First-principles data

| formula | symmetry | case | functional | remark | result |
|---|---|---|---|---|---|
| ReBe2 | P63/mmc | (10-10) top surface, current along [-12-10], single crystal with fully diffuse surfaces | r2SCAN + a Boltzmann size-effect model | not checked against measurements; its bulk resistivity comes from a calculation that missed its lab check | ρ_film (5 nm, 295 K) 27.8 μΩ·cm; ρ_film (10 nm, 295 K) 22.5 μΩ·cm; ρ_film (20 nm, 295 K) 19.7 μΩ·cm |
| LaNi2Si | R-3m | (10-11) top surface, current in that plane and perpendicular to [-12-10], single crystal with fully diffuse surfaces | r2SCAN + a Boltzmann size-effect model | not checked against measurements; its bulk resistivity comes from a calculation that missed its lab check | ρ_film (5 nm, 295 K) 74.0 μΩ·cm; ρ_film (10 nm, 295 K) 59.2 μΩ·cm; ρ_film (20 nm, 295 K) 51.5 μΩ·cm |
| tetragonal diplatinum silicide | - | (100) single crystal, in-plane transport perpendicular to [010], fully diffuse surface scattering (p = 0) | r2SCAN + a Boltzmann size-effect model | not checked against measurements; its bulk resistivity comes from a calculation that missed its lab check | ρ_film (5 nm, 295 K) 7.88 μΩ·cm; ρ_film (10 nm, 295 K) 6.07 μΩ·cm; ρ_film (20 nm, 295 K) 4.91 μΩ·cm |
| tetragonal yttrium dicarbide | - | monocrystalline with (100) top facet, current flow along [010], zero surface specularity | r2SCAN + a Boltzmann size-effect model | not checked against measurements; its bulk resistivity comes from a calculation that missed its lab check | ρ_film (5 nm, 295 K) 34.5 μΩ·cm; ρ_film (10 nm, 295 K) 25.7 μΩ·cm; ρ_film (20 nm, 295 K) 21.3 μΩ·cm |
| Rh2P (dirhodium phosphide) | Fm-3m | Fuchs–Sondheimer p = 0, no grain-boundary scattering, averaged over orientations | PBEsol + a Boltzmann size-effect model | not checked against measurements; its bulk resistivity comes from a calculation that missed its lab check | ρ_film (5 nm, 295 K) 11.8 μΩ·cm; ρ_film (10 nm, 295 K) 8.11 μΩ·cm; ρ_film (20 nm, 295 K) 6.02 μΩ·cm; ρ_film (50 nm, 295 K) 4.65 μΩ·cm |
| θ-CuGa2 | P4/mmm | (001) single crystal, in-plane transport perpendicular to [100], fully diffuse surface scattering (p = 0) | r2SCAN + a Boltzmann size-effect model | not checked against measurements; its bulk resistivity comes from a calculation that missed its lab check | ρ_film (5 nm, 295 K) 12.1 μΩ·cm; ρ_film (10 nm, 295 K) 9.35 μΩ·cm; ρ_film (20 nm, 295 K) 7.84 μΩ·cm |
| LiRhAl2 | Fm-3m | monocrystalline with (110) top facet, current flow along [1-10], zero surface specularity | r2SCAN + a Boltzmann size-effect model | not checked against measurements; its bulk resistivity comes from a calculation that missed its lab check | ρ_film (5 nm, 295 K) 14.6 μΩ·cm; ρ_film (10 nm, 295 K) 11.7 μΩ·cm; ρ_film (20 nm, 295 K) 10.1 μΩ·cm |
| C14 ScRu2 | - | monocrystalline with (11-20) top facet, current flow along [0001], zero surface specularity | r2SCAN + a Boltzmann size-effect model | not checked against measurements; its bulk resistivity comes from a calculation that missed its lab check | ρ_film (5 nm, 295 K) 49.6 μΩ·cm; ρ_film (10 nm, 295 K) 47.1 μΩ·cm; ρ_film (20 nm, 295 K) 46.0 μΩ·cm |
| CsCl-type ScCu | - | Fuchs–Sondheimer p = 0, no grain-boundary scattering, averaged over orientations | RPBE + a Boltzmann size-effect model | not checked against measurements; its bulk resistivity comes from a calculation that missed its lab check | ρ_film (5 nm, 295 K) 29.5 μΩ·cm; ρ_film (10 nm, 295 K) 24.1 μΩ·cm; ρ_film (20 nm, 295 K) 21.5 μΩ·cm; ρ_film (50 nm, 295 K) 20.1 μΩ·cm |
| rock-salt tantalum(IV) carbide | - | (111) single crystal, in-plane transport perpendicular to [10-1], fully diffuse surface scattering (p = 0) | r2SCAN + a Boltzmann size-effect model | not checked against measurements; its bulk resistivity comes from a calculation that missed its lab check; the phonons aren't converged | ρ_film (5 nm, 295 K) 28.8 μΩ·cm; ρ_film (10 nm, 295 K) 24.6 μΩ·cm; ρ_film (20 nm, 295 K) 22.7 μΩ·cm |
| half-Heusler MgNiBi | - | Fuchs–Sondheimer p = 0, no grain-boundary scattering, averaged over orientations | r2SCAN + a Boltzmann size-effect model | not checked against measurements; its bulk resistivity comes from a calculation that missed its lab check | ρ_film (5 nm, 295 K) 20.5 μΩ·cm; ρ_film (10 nm, 295 K) 15.3 μΩ·cm; ρ_film (20 nm, 295 K) 12.6 μΩ·cm; ρ_film (50 nm, 295 K) 10.9 μΩ·cm |
| CrB-type HfAl | - | monocrystalline with (110) top facet, current flow along [001], zero surface specularity | r2SCAN + a Boltzmann size-effect model | not checked against measurements; its bulk resistivity comes from a calculation that missed its lab check | ρ_film (5 nm, 295 K) 51.9 μΩ·cm; ρ_film (10 nm, 295 K) 44.5 μΩ·cm; ρ_film (20 nm, 295 K) 40.5 μΩ·cm |
| eta2-CuAl | - | (100) single crystal, in-plane transport perpendicular to [010], fully diffuse surface scattering (p = 0) | r2SCAN + a Boltzmann size-effect model | not checked against measurements; its bulk resistivity comes from a calculation that missed its lab check | ρ_film (5 nm, 295 K) 16.4 μΩ·cm; ρ_film (10 nm, 295 K) 10.6 μΩ·cm; ρ_film (20 nm, 295 K) 7.44 μΩ·cm |
| V (vanadium metal) | Im-3m | (111) single crystal, in-plane transport perpendicular to [10-1], fully diffuse surface scattering (p = 0) | r2SCAN + a Boltzmann size-effect model | the mean free path is too short for Boltzmann transport to be reliable | ρ_film (5 nm, 295 K) 32.5 μΩ·cm; ρ_film (10 nm, 295 K) 30.9 μΩ·cm; ρ_film (20 nm, 295 K) 30.2 μΩ·cm |
| Nb3Be2 | P4/mbm | monocrystalline with (101) top facet, current flow along [010], zero surface specularity | r2SCAN + a Boltzmann size-effect model | not checked against measurements; its bulk resistivity comes from a calculation that missed its lab check | ρ_film (5 nm, 295 K) 59.9 μΩ·cm; ρ_film (10 nm, 295 K) 53.6 μΩ·cm; ρ_film (20 nm, 295 K) 50.7 μΩ·cm |
| AlB2 | P6/mmm | (0001) top surface, current along [11-20], single crystal with fully diffuse surfaces | r2SCAN + a Boltzmann size-effect model | not checked against measurements; its bulk resistivity comes from a calculation that missed its lab check | ρ_film (5 nm, 295 K) 17.2 μΩ·cm; ρ_film (10 nm, 295 K) 11.1 μΩ·cm; ρ_film (20 nm, 295 K) 7.70 μΩ·cm |
| α-ThSi2-type lanthanum disilicide | - | monocrystalline with (110) top facet, current flow along [1-10], zero surface specularity | r2SCAN + a Boltzmann size-effect model | not checked against measurements; its bulk resistivity comes from a calculation that missed its lab check | ρ_film (5 nm, 295 K) 36.6 μΩ·cm; ρ_film (10 nm, 295 K) 29.4 μΩ·cm; ρ_film (20 nm, 295 K) 25.6 μΩ·cm |
| tungsten aluminium boride MAB phase | - | Fuchs–Sondheimer p = 0, no grain-boundary scattering, averaged over orientations | RPBE + a Boltzmann size-effect model | not checked against measurements; its bulk resistivity comes from a calculation that missed its lab check | ρ_film (5 nm, 295 K) 64.6 μΩ·cm; ρ_film (10 nm, 295 K) 48.8 μΩ·cm; ρ_film (20 nm, 295 K) 40.2 μΩ·cm; ρ_film (50 nm, 295 K) 35.1 μΩ·cm |
| LiPdIn2 | Fm-3m | monocrystalline with (110) top facet, current flow along [1-10], zero surface specularity | r2SCAN + a Boltzmann size-effect model | not checked against measurements; its bulk resistivity comes from a calculation that missed its lab check | ρ_film (5 nm, 295 K) 21.8 μΩ·cm; ρ_film (10 nm, 295 K) 16.1 μΩ·cm; ρ_film (20 nm, 295 K) 12.9 μΩ·cm |
| SrAg2Si2 | I4/mmm | (001) single crystal, in-plane transport perpendicular to [100], fully diffuse surface scattering (p = 0) | r2SCAN + a Boltzmann size-effect model | not checked against measurements; its bulk resistivity comes from a calculation that missed its lab check | ρ_film (5 nm, 295 K) 25.9 μΩ·cm; ρ_film (10 nm, 295 K) 19.6 μΩ·cm; ρ_film (20 nm, 295 K) 15.9 μΩ·cm |
| Li2RhGa | F-43m | (111) top surface, current in that plane and perpendicular to [10-1], single crystal with fully diffuse surfaces | r2SCAN + a Boltzmann size-effect model | not checked against measurements; its bulk resistivity comes from a calculation that missed its lab check | ρ_film (5 nm, 295 K) 16.1 μΩ·cm; ρ_film (10 nm, 295 K) 12.2 μΩ·cm; ρ_film (20 nm, 295 K) 10.1 μΩ·cm |
| hexagonal dipalladium silicide | - | (10-11) single crystal, in-plane transport perpendicular to [-12-10], fully diffuse surface scattering (p = 0) | r2SCAN + a Boltzmann size-effect model | not checked against measurements; its bulk resistivity comes from a calculation that missed its lab check; the phonons aren't converged | ρ_film (5 nm, 295 K) 40.3 μΩ·cm; ρ_film (10 nm, 295 K) 31.7 μΩ·cm; ρ_film (20 nm, 295 K) 27.1 μΩ·cm |
| B2 ScRu | Pm-3m | Fuchs–Sondheimer p = 0, no grain-boundary scattering, averaged over orientations | r2SCAN+SOC + a Boltzmann size-effect model | not checked against measurements; its bulk resistivity comes from a calculation that missed its lab check | ρ_film (5 nm, 295 K) 14.3 μΩ·cm; ρ_film (10 nm, 295 K) 10.7 μΩ·cm; ρ_film (20 nm, 295 K) 8.84 μΩ·cm; ρ_film (50 nm, 295 K) 7.73 μΩ·cm |
| tetragonal tin monophosphide | - | Fuchs–Sondheimer p = 0, no grain-boundary scattering, averaged over orientations | RPBE + a Boltzmann size-effect model | not checked against measurements; its bulk resistivity comes from a calculation that missed its lab check | ρ_film (5 nm, 295 K) 70.0 μΩ·cm; ρ_film (10 nm, 295 K) 50.4 μΩ·cm; ρ_film (20 nm, 295 K) 39.8 μΩ·cm; ρ_film (50 nm, 295 K) 33.5 μΩ·cm |
| Cu2Sb (dicopper antimonide) | P4/nmm | monocrystalline with (110) top facet, current flow along [1-10], zero surface specularity | r2SCAN + a Boltzmann size-effect model | not checked against measurements; its bulk resistivity comes from a calculation that missed its lab check | ρ_film (5 nm, 295 K) 17.7 μΩ·cm; ρ_film (10 nm, 295 K) 13.3 μΩ·cm; ρ_film (20 nm, 295 K) 10.9 μΩ·cm |
| LiBi | P4/mmm | Fuchs–Sondheimer p = 0, no grain-boundary scattering, averaged over orientations | PBEsol + a Boltzmann size-effect model | not checked against measurements; its bulk resistivity comes from a calculation that missed its lab check | ρ_film (5 nm, 295 K) 22.3 μΩ·cm; ρ_film (10 nm, 295 K) 16.4 μΩ·cm; ρ_film (20 nm, 295 K) 13.5 μΩ·cm; ρ_film (50 nm, 295 K) 11.8 μΩ·cm |
| Pd5ZnP | P4/mmm | Fuchs–Sondheimer p = 0, no grain-boundary scattering, averaged over orientations | r2SCAN+SOC + a Boltzmann size-effect model | not checked against measurements; its bulk resistivity comes from a calculation that missed its lab check | ρ_film (5 nm, 295 K) 27.9 μΩ·cm; ρ_film (10 nm, 295 K) 20.4 μΩ·cm; ρ_film (20 nm, 295 K) 16.4 μΩ·cm; ρ_film (50 nm, 295 K) 13.9 μΩ·cm |
| Heusler ScCu2In | - | Fuchs–Sondheimer p = 0, no grain-boundary scattering, averaged over orientations | r2SCAN + a Boltzmann size-effect model | not checked against measurements; its bulk resistivity comes from a calculation that missed its lab check | ρ_film (5 nm, 295 K) 27.6 μΩ·cm; ρ_film (10 nm, 295 K) 20.9 μΩ·cm; ρ_film (20 nm, 295 K) 17.3 μΩ·cm; ρ_film (50 nm, 295 K) 15.2 μΩ·cm |
| Al3Ir | P6_3/mmc | monocrystalline with (11-20) top facet, current flow along [1-100], zero surface specularity | r2SCAN + a Boltzmann size-effect model | not checked against measurements; its bulk resistivity comes from a calculation that missed its lab check; the lattice has imaginary phonons at 295 K in one or more functionals | ρ_film (5 nm, 295 K) 63.8 μΩ·cm; ρ_film (10 nm, 295 K) 46.0 μΩ·cm; ρ_film (20 nm, 295 K) 35.5 μΩ·cm |
| orthorhombic molybdenum monoboride | - | (011) single crystal, in-plane transport perpendicular to [100], fully diffuse surface scattering (p = 0) | r2SCAN + a Boltzmann size-effect model | not checked against measurements; its bulk resistivity comes from a calculation that missed its lab check | ρ_film (5 nm, 295 K) 20.2 μΩ·cm; ρ_film (10 nm, 295 K) 16.2 μΩ·cm; ρ_film (20 nm, 295 K) 14.1 μΩ·cm |
| VRh3 | Pm-3m | (110) top surface, current along [001], single crystal with fully diffuse surfaces | r2SCAN + a Boltzmann size-effect model | not checked against measurements; its bulk resistivity comes from a calculation that missed its lab check | ρ_film (5 nm, 295 K) 19.2 μΩ·cm; ρ_film (10 nm, 295 K) 15.0 μΩ·cm; ρ_film (20 nm, 295 K) 12.6 μΩ·cm |
| YNi2Ge2 | I4/mmm | Fuchs–Sondheimer p = 0, no grain-boundary scattering, averaged over orientations | r2SCAN+SOC + a Boltzmann size-effect model | not checked against measurements; its bulk resistivity comes from a calculation that missed its lab check | ρ_film (5 nm, 295 K) 37.2 μΩ·cm; ρ_film (10 nm, 295 K) 30.9 μΩ·cm; ρ_film (20 nm, 295 K) 27.6 μΩ·cm; ρ_film (50 nm, 295 K) 25.7 μΩ·cm |